{"compound": "monoclinic ZrO2", "space_group": "P21/c", "system": "Mg on Zr's site next to N on O's site, charge +2, spin 1/2, on the O site with 3 Zr at a mean 2.09 Å, about C1 symmetry", "method": "HSE", "net spin magnetization summed over all Mg sites [electrons]": 0.02, "net spin magnetization summed over all N sites [electrons]": 0.56, "net spin magnetization summed over all O sites [electrons]": 0.37, "net spin magnetization summed over all Zr sites [electrons]": 0.05}
{"compound": "monoclinic HfO2", "system": "W–Al complex (W_Hf–Al_Hf), in its lowest form at each charge", "method": "DD-r2SCAN", "remark": "the supercell may bias an open shell's anisotropy; not checked against measurements", "gradient of formation energy against tensile biaxial strain, (001) plane, charge -1, p-type limit (E_F at VBM) [meV/%]": 201, "linear coefficient of E_f(ε) for uniaxial stress in the [100] direction, ε > 0 in tension, charge state -1, ε_F at the VBM [meV/%]": -11}
{"compound": "vacancy-compensated Na-doped Pca2₁ HfO2, Na on 6.25% of cation sites and vacancies on 4.69% of O sites", "system": "stress-free, one quasi-random Hf30Na2O61 cell, single domain, axis 1 the long one and 3 along the polarization as counted from fluorite", "method": "r2SCAN+rVV10", "remark": "not checked against measurements; functionals disagree widely", "d33 piezoelectric coefficient [pm/V]": 0.4, "film piezoelectric modulus d33,f under substrate clamping, along c [pm/V]": 0.27}
{"compound": "nitrogen substituting for oxygen near the interface of amorphous HfO2 on amorphous In3GaZn2O8", "system": "0.5 Å into the amorphous In3GaZn2O8 from interface 1", "method": "TASK", "remark": "one site in one model; the glass itself may hold the carrier; includes a wider rearrangement of the stack; the same calculation in HSE06 missed its lab check", "thermodynamic transition level ε(+5/0) relative to the valence band maximum of amorphous In3GaZn2O8 [eV]": 0.70, "thermodynamic transition level ε(0/-1) relative to the valence band maximum of amorphous In3GaZn2O8 [eV]": 0.91}